{"compound": "orthorhombic Li3CuS2", "space_group": "Ibam", "method": "hybrid DFT (HSE06)", "volume [Å^3/atom]": 16.1}